DFT results

Ag3Cr(PO4)2 [C2/m] | HSE | calculated band gap Eg: 3.35 eV